Relaxed structures from a DFT study of these cases:
- the F-H pair (F off-centre on a vacant Ru site and interstitial H) in Ru (P63/mmc); 96-site supercell
- F off-centre on a vacant Ru site in Ru (P63/mmc); 96-site supercell
- interstitial H in Ru (P63/mmc); 96-site supercell

They can include metastable forms, forms that only their symmetry keeps from distorting, and reference structures, such as a clean host or a free molecule. Many lattices were held, and may come from another functional. Learned potentials proposed many of the starting structures, and made any amorphous part.

A supercell with F in place of Ru and interstitial H (1 F, 1 H and 95 Ru atoms), relaxed in r2SCAN:
97
Lattice="10.8325 0 0 -5.4162 9.3812 0 0 0 12.8055" pbc="T T T"
F 0 1.618 0.305
Ru 2.761 1.563 1.076
Ru 5.416 1.555 1.064
Ru 8.071 1.563 1.076
Ru -1.374 3.948 1.081
Ru 1.374 3.948 1.081
Ru 4.061 3.907 1.07
Ru 6.771 3.907 1.07
Ru 5.416 6.249 1.066
Ru -2.7 6.25 1.063
Ru 0 6.254 1.071
Ru 2.7 6.25 1.063
Ru -4.029 8.552 1.066
Ru -1.355 8.599 1.071
Ru 1.355 8.599 1.071
Ru 4.029 8.552 1.066
H 0 0.174 2
Ru 1.355 0.801 3.21
Ru 4.067 0.781 3.21
Ru 6.765 0.781 3.21
Ru 9.478 0.801 3.21
Ru 0 3.119 3.2
Ru 2.7 3.122 3.192
Ru 5.416 3.126 3.207
Ru 8.132 3.122 3.192
Ru -1.355 5.479 3.209
Ru 1.356 5.479 3.209
Ru 4.063 5.471 3.206
Ru 6.769 5.471 3.206
Ru -2.701 7.81 3.209
Ru 0 7.819 3.206
Ru 2.701 7.81 3.209
Ru 5.416 7.801 3.211
Ru 0 1.569 5.318
Ru 2.707 1.562 5.335
Ru 5.416 1.566 5.341
Ru 8.125 1.562 5.335
Ru -1.349 3.909 5.331
Ru 1.349 3.909 5.331
Ru 4.06 3.909 5.332
Ru 6.772 3.909 5.332
Ru -2.71 6.253 5.342
Ru 0 6.254 5.336
Ru 2.71 6.253 5.342
Ru 5.416 6.255 5.334
Ru -4.058 8.604 5.335
Ru -1.355 8.601 5.336
Ru 1.355 8.601 5.336
Ru 4.058 8.604 5.335
Ru 1.354 0.784 7.469
Ru 4.061 0.784 7.472
Ru 6.772 0.784 7.472
Ru 9.478 0.784 7.469
Ru 0 3.128 7.468
Ru 2.706 3.127 7.461
Ru 5.416 3.13 7.47
Ru 8.127 3.127 7.461
Ru -1.354 5.471 7.472
Ru 1.354 5.471 7.472
Ru 4.064 5.472 7.47
Ru 6.769 5.472 7.47
Ru -2.71 7.82 7.471
Ru 0 7.82 7.468
Ru 2.71 7.82 7.471
Ru 5.416 7.821 7.462
Ru 0 1.564 9.6
Ru 2.708 1.56 9.61
Ru 5.416 1.565 9.6
Ru 8.124 1.56 9.61
Ru -1.351 3.914 9.608
Ru 1.351 3.914 9.608
Ru 4.059 3.907 9.602
Ru 6.773 3.907 9.602
Ru -2.709 6.255 9.6
Ru 0 6.258 9.599
Ru 2.709 6.255 9.6
Ru 5.416 6.257 9.602
Ru -4.058 8.602 9.609
Ru -1.352 8.599 9.6
Ru 1.352 8.599 9.6
Ru 4.058 8.602 9.609
Ru 1.405 0.752 11.724
Ru 4.062 0.779 11.733
Ru 6.77 0.779 11.733
Ru 9.427 0.752 11.724
Ru 2.707 3.126 11.749
Ru 5.416 3.128 11.733
Ru 8.126 3.126 11.749
Ru 0 3.2 11.717
Ru -1.352 5.473 11.734
Ru 1.352 5.473 11.734
Ru 4.063 5.469 11.733
Ru 6.77 5.469 11.733
Ru -2.708 7.818 11.734
Ru 0 7.818 11.735
Ru 2.708 7.818 11.734
Ru 5.416 7.813 11.741

A supercell with F in place of Ru and interstitial H (1 F, 1 H and 95 Ru atoms), relaxed in r2SCAN:
97
Lattice="10.8325 0 0 -5.4162 9.3812 0 0 0 12.8055" pbc="T T T"
F 0 1.566 0.356
Ru 0 6.28 1.05
Ru 2.754 1.563 1.079
Ru 5.416 1.558 1.063
Ru 8.078 1.563 1.079
Ru -1.411 3.937 1.052
Ru 1.411 3.937 1.052
Ru 4.063 3.907 1.068
Ru 6.769 3.907 1.068
Ru -2.712 6.263 1.059
Ru 2.712 6.263 1.059
Ru 5.416 6.255 1.07
Ru -4.038 8.567 1.082
Ru -1.352 8.598 1.071
Ru 1.352 8.598 1.071
Ru 4.038 8.567 1.082
H 0 4.642 2.129
Ru 1.337 0.792 3.201
Ru 4.068 0.779 3.208
Ru 6.764 0.779 3.208
Ru 9.495 0.792 3.201
Ru 0 3.07 3.223
Ru 2.709 3.118 3.194
Ru 5.416 3.128 3.207
Ru 8.124 3.118 3.194
Ru -1.382 5.493 3.229
Ru 1.382 5.493 3.229
Ru 4.062 5.473 3.207
Ru 6.771 5.473 3.207
Ru -2.703 7.811 3.209
Ru 0 7.823 3.21
Ru 2.703 7.811 3.209
Ru 5.416 7.826 3.19
Ru 0 1.556 5.326
Ru 2.705 1.558 5.33
Ru 5.416 1.565 5.341
Ru 8.128 1.558 5.33
Ru -1.352 3.903 5.334
Ru 1.352 3.903 5.334
Ru 4.062 3.906 5.334
Ru 6.771 3.906 5.334
Ru -2.713 6.254 5.346
Ru 0 6.257 5.342
Ru 2.713 6.254 5.346
Ru 5.416 6.255 5.333
Ru -4.06 8.605 5.329
Ru -1.355 8.6 5.337
Ru 1.355 8.6 5.337
Ru 4.06 8.605 5.329
Ru 1.354 0.781 7.47
Ru 4.06 0.782 7.472
Ru 6.773 0.782 7.472
Ru 9.478 0.781 7.47
Ru 0 3.126 7.469
Ru 2.706 3.125 7.461
Ru 5.416 3.128 7.472
Ru 8.126 3.125 7.461
Ru -1.355 5.47 7.473
Ru 1.355 5.47 7.473
Ru 4.064 5.471 7.471
Ru 6.769 5.471 7.471
Ru -2.711 7.819 7.472
Ru 0 7.818 7.468
Ru 2.711 7.819 7.472
Ru 5.416 7.82 7.461
Ru 0 1.564 9.601
Ru 2.708 1.559 9.61
Ru 5.416 1.564 9.6
Ru 8.125 1.559 9.61
Ru -1.351 3.91 9.609
Ru 1.351 3.91 9.609
Ru 4.06 3.907 9.602
Ru 6.772 3.907 9.602
Ru -2.71 6.255 9.6
Ru 0 6.257 9.599
Ru 2.71 6.255 9.6
Ru 5.416 6.259 9.602
Ru -4.059 8.603 9.611
Ru -1.352 8.599 9.6
Ru 1.352 8.599 9.6
Ru 4.059 8.603 9.611
Ru 1.401 0.756 11.728
Ru 4.062 0.78 11.734
Ru 6.771 0.78 11.734
Ru 9.432 0.756 11.728
Ru 2.712 3.124 11.743
Ru 5.416 3.129 11.732
Ru 8.121 3.124 11.743
Ru 0 3.178 11.723
Ru -1.357 5.478 11.728
Ru 1.358 5.478 11.728
Ru 4.065 5.473 11.731
Ru 6.767 5.473 11.731
Ru -2.708 7.821 11.734
Ru 0 7.82 11.73
Ru 2.708 7.821 11.734
Ru 5.416 7.821 11.751

A supercell with F in place of Ru and interstitial H (1 F, 1 H and 95 Ru atoms), relaxed in r2SCAN:
97
Lattice="10.8325 0 0 -5.4162 9.3812 0 0 0 12.8055" pbc="T T T"
F 0.018 1.574 0.383
Ru 2.751 1.558 1.08
Ru 5.409 1.559 1.071
Ru 8.079 1.565 1.084
Ru -1.375 3.948 1.08
Ru 1.371 3.948 1.08
Ru 4.061 3.908 1.069
Ru 6.769 3.91 1.071
Ru -2.705 6.256 1.064
Ru -0.002 6.254 1.072
Ru 2.701 6.25 1.071
Ru 5.416 6.252 1.071
Ru -4.039 8.562 1.08
Ru -1.355 8.598 1.072
Ru 1.347 8.595 1.076
Ru 4.041 8.559 1.084
Ru 1.334 0.792 3.196
Ru 4.067 0.779 3.209
Ru 6.762 0.78 3.208
Ru 9.498 0.793 3.197
Ru -0.001 3.105 3.196
Ru 2.7 3.122 3.189
Ru 5.415 3.127 3.206
Ru 8.131 3.124 3.191
Ru -1.357 5.479 3.209
Ru 1.354 5.478 3.209
Ru 4.062 5.471 3.206
Ru 6.769 5.472 3.208
Ru -2.704 7.812 3.209
Ru -0.001 7.817 3.207
Ru 2.703 7.811 3.208
Ru 5.416 7.825 3.191
Ru 0.001 1.564 5.319
Ru 2.703 1.559 5.327
Ru 5.416 1.566 5.342
Ru 8.129 1.56 5.327
Ru -1.347 3.908 5.328
Ru 1.348 3.907 5.327
Ru 4.06 3.907 5.332
Ru 6.772 3.909 5.333
Ru -2.71 6.253 5.342
Ru 0 6.253 5.336
Ru 2.711 6.253 5.342
Ru 5.417 6.256 5.333
Ru -4.06 8.606 5.328
Ru -1.356 8.6 5.336
Ru 1.355 8.6 5.337
Ru 4.061 8.605 5.327
Ru 1.356 0.783 7.467
Ru 4.06 0.784 7.47
Ru 6.77 0.785 7.466
Ru 9.484 0.785 7.463
Ru 0.003 3.128 7.467
Ru 2.706 3.126 7.461
Ru 5.416 3.13 7.469
Ru 8.128 3.13 7.456
Ru -1.353 5.47 7.471
Ru 1.355 5.469 7.47
Ru 4.064 5.471 7.469
Ru 6.77 5.472 7.471
Ru -2.71 7.82 7.471
Ru 0 7.817 7.464
Ru 2.711 7.815 7.466
Ru 5.42 7.819 7.456
Ru 0.009 1.569 9.594
Ru 2.708 1.558 9.611
Ru 5.41 1.569 9.595
Ru 8.127 1.598 9.585
Ru -1.35 3.912 9.611
Ru 1.349 3.912 9.611
Ru 4.06 3.908 9.602
Ru 6.775 3.907 9.602
Ru 2.71 6.246 9.595
Ru -2.708 6.254 9.599
Ru 0.002 6.259 9.599
Ru 5.417 6.26 9.602
Ru -4.058 8.601 9.611
Ru -1.349 8.599 9.599
Ru 1.331 8.586 9.585
Ru 4.093 8.584 9.585
H 8.171 0.027 10.684
Ru 1.396 0.755 11.725
Ru 4.064 0.781 11.735
Ru 5.415 3.127 11.733
Ru -0.002 3.177 11.725
Ru -1.352 5.473 11.734
Ru 1.354 5.475 11.735
Ru 4.062 5.471 11.733
Ru 6.768 5.471 11.733
Ru -2.706 7.819 11.734
Ru -0.007 7.813 11.738
Ru 6.739 0.798 11.758
Ru 9.468 0.776 11.766
Ru 2.705 3.125 11.751
Ru 8.124 3.136 11.756
Ru 2.706 7.782 11.758
Ru 5.424 7.813 11.756

A supercell with F in place of Ru and interstitial H (1 F, 1 H and 95 Ru atoms), relaxed in r2SCAN:
97
Lattice="10.8325 0 0 -5.4162 9.3812 0 0 0 12.8055" pbc="T T T"
F 0 1.564 0.285
Ru 2.762 1.563 1.074
Ru 5.416 1.556 1.064
Ru 8.071 1.563 1.074
Ru 4.062 3.909 1.068
Ru 6.771 3.909 1.068
Ru -1.38 3.956 1.074
Ru 1.38 3.956 1.074
Ru -2.701 6.258 1.064
Ru 0 6.253 1.071
Ru 2.701 6.258 1.064
Ru 5.416 6.254 1.068
Ru -4.035 8.553 1.074
Ru -1.355 8.6 1.071
Ru 1.355 8.6 1.071
Ru 4.035 8.553 1.074
H 0 1.564 2.331
Ru 1.377 0.769 3.205
Ru 4.065 0.782 3.209
Ru 6.768 0.782 3.209
Ru 9.456 0.769 3.205
Ru 2.704 3.125 3.193
Ru 5.416 3.127 3.206
Ru 8.128 3.125 3.193
Ru 0 3.153 3.205
Ru -1.356 5.474 3.209
Ru 1.356 5.474 3.209
Ru 4.062 5.472 3.206
Ru 6.77 5.472 3.206
Ru -2.707 7.815 3.209
Ru 0 7.818 3.207
Ru 2.707 7.815 3.209
Ru 5.416 7.822 3.193
Ru 0 1.564 5.314
Ru 2.71 1.562 5.339
Ru 5.416 1.565 5.341
Ru 8.122 1.562 5.339
Ru -1.354 3.912 5.339
Ru 1.354 3.912 5.339
Ru 4.061 3.908 5.332
Ru 6.772 3.908 5.332
Ru -2.71 6.253 5.341
Ru 0 6.252 5.337
Ru 2.71 6.253 5.341
Ru 5.416 6.256 5.332
Ru -4.06 8.598 5.339
Ru -1.356 8.601 5.337
Ru 1.356 8.601 5.337
Ru 4.06 8.598 5.339
Ru 1.353 0.782 7.468
Ru 4.061 0.783 7.472
Ru 6.771 0.783 7.472
Ru 9.479 0.782 7.468
Ru 0 3.126 7.468
Ru 2.707 3.126 7.463
Ru 5.416 3.129 7.47
Ru 8.126 3.126 7.463
Ru -1.355 5.471 7.472
Ru 1.355 5.471 7.472
Ru 4.064 5.471 7.47
Ru 6.768 5.471 7.47
Ru -2.709 7.818 7.472
Ru 0 7.818 7.468
Ru 2.709 7.818 7.472
Ru 5.416 7.819 7.463
Ru 0 1.564 9.602
Ru 2.71 1.559 9.607
Ru 5.416 1.565 9.6
Ru 8.123 1.559 9.607
Ru -1.351 3.912 9.607
Ru 1.351 3.912 9.607
Ru 4.06 3.907 9.602
Ru 6.773 3.907 9.602
Ru -2.709 6.254 9.6
Ru 0 6.257 9.599
Ru 2.709 6.254 9.6
Ru 5.416 6.257 9.602
Ru -4.058 8.6 9.607
Ru -1.352 8.598 9.599
Ru 1.352 8.598 9.599
Ru 4.058 8.6 9.607
Ru 1.416 0.746 11.721
Ru 9.417 0.746 11.721
Ru 4.062 0.78 11.733
Ru 6.771 0.78 11.733
Ru 2.707 3.127 11.749
Ru 5.416 3.129 11.733
Ru 8.125 3.127 11.749
Ru 0 3.198 11.721
Ru -1.352 5.473 11.733
Ru 1.352 5.473 11.733
Ru 4.064 5.472 11.733
Ru 6.769 5.472 11.733
Ru -2.706 7.819 11.733
Ru 0 7.818 11.735
Ru 2.706 7.819 11.733
Ru 5.416 7.819 11.749

A supercell with F in place of Ru and interstitial H (1 F, 1 H and 95 Ru atoms), relaxed in r2SCAN:
97
Lattice="10.8325 0 0 -5.4162 9.3812 0 0 0 12.8055" pbc="T T T"
F -0.557 1.885 0.696
Ru 8.065 1.527 1.077
Ru 2.732 1.59 1.054
Ru 5.431 1.558 1.069
Ru 4.063 3.902 1.067
Ru 6.765 3.912 1.071
Ru -1.353 3.978 1.077
Ru 1.389 3.952 1.074
Ru -2.696 6.245 1.069
Ru -0.007 6.26 1.07
Ru 2.701 6.259 1.064
Ru 5.422 6.257 1.067
Ru 4.042 8.548 1.074
Ru -4.073 8.565 1.054
Ru -1.361 8.603 1.067
Ru 1.345 8.602 1.07
H 1.085 0.937 1.439
Ru 1.328 0.797 3.24
Ru 4.062 0.788 3.205
Ru 6.76 0.78 3.211
Ru 9.48 0.775 3.23
Ru 0.007 3.129 3.23
Ru 2.703 3.13 3.195
Ru 5.417 3.127 3.206
Ru 8.137 3.12 3.193
Ru -1.358 5.482 3.211
Ru 1.353 5.48 3.209
Ru 4.063 5.472 3.205
Ru 6.771 5.472 3.206
Ru -2.713 7.815 3.205
Ru -0.005 7.821 3.207
Ru 2.701 7.815 3.209
Ru 5.411 7.821 3.195
Ru -0.001 1.564 5.327
Ru 2.713 1.565 5.338
Ru 5.415 1.564 5.341
Ru 8.124 1.561 5.333
Ru -1.352 3.91 5.333
Ru 1.354 3.909 5.333
Ru 4.061 3.911 5.334
Ru 6.777 3.905 5.333
Ru -2.709 6.255 5.341
Ru -0.002 6.255 5.336
Ru 2.709 6.254 5.341
Ru 5.414 6.254 5.334
Ru -4.062 8.595 5.338
Ru -1.356 8.601 5.332
Ru 1.352 8.601 5.336
Ru 4.062 8.599 5.333
Ru 1.358 0.78 7.468
Ru 4.064 0.779 7.469
Ru 6.773 0.782 7.472
Ru 9.477 0.78 7.469
Ru 0.001 3.129 7.469
Ru 2.707 3.127 7.465
Ru 5.418 3.129 7.469
Ru 8.13 3.124 7.469
Ru -1.353 5.47 7.472
Ru 1.356 5.47 7.473
Ru 4.062 5.473 7.471
Ru 6.77 5.47 7.469
Ru -2.705 7.817 7.469
Ru -0.002 7.819 7.47
Ru 2.711 7.817 7.473
Ru 5.416 7.818 7.465
Ru 0.007 1.56 9.592
Ru 2.713 1.564 9.603
Ru 5.417 1.564 9.597
Ru 8.126 1.559 9.608
Ru -1.35 3.91 9.608
Ru 1.353 3.909 9.62
Ru 4.062 3.906 9.603
Ru 6.776 3.906 9.6
Ru -2.708 6.253 9.597
Ru 0 6.256 9.604
Ru 2.71 6.253 9.602
Ru 5.418 6.256 9.603
Ru -4.06 8.596 9.603
Ru -1.353 8.599 9.606
Ru 1.352 8.598 9.604
Ru 4.061 8.601 9.62
Ru 1.358 0.779 11.696
Ru 4.07 0.787 11.733
Ru 6.758 0.777 11.726
Ru 9.486 0.755 11.715
Ru 0.027 3.133 11.715
Ru 2.708 3.129 11.741
Ru 5.421 3.126 11.734
Ru 8.121 3.129 11.743
Ru -1.356 5.485 11.726
Ru 1.352 5.476 11.733
Ru 4.067 5.47 11.734
Ru 6.774 5.469 11.734
Ru -2.709 7.809 11.733
Ru -0.002 7.819 11.735
Ru 2.704 7.818 11.733
Ru 5.414 7.817 11.741
